First-principles data

crystal	symmetry	system	theory	Cd–As nearest-neighbour bond length for charge 0 [Å]	Cd dopant offset from the lattice site at q = 0 [Å]	Cd–As nearest-neighbour bond length for charge -1 [Å]	Cd dopant offset from the lattice site at q = -1 [Å]
ordered In₀.₇₅Al₀.₂₅As	P4̄3m	Cd(In), ordered phase of the alloy	r2SCAN+rVV10	2.62	0.00	2.62	0.00